Calculated properties

H$_{2}$(a) → 2 H(a) over Ir(111) by harmonic transition-state theory on optB88-vdW//rev-vdW-DF2 (remark: the same calculation in rev-vdW-DF2 missed its lab check on barriers; a stray imaginary mode, so a lower structure may lie near; the saddle is mainly another motion than the bond's breaking) → log10 of the forward rate constant in s⁻¹ (200 °C) 10.6, log10 of the forward rate constant in s⁻¹ (300 °C) 10.7, log10 of the forward rate constant in s⁻¹ (400 °C) 10.8, log10 of the backward rate constant in s⁻¹ (300 °C, per site at unit coverages) 6.5, log10 of the reaction probability per collision from the gas (300 °C) -0.4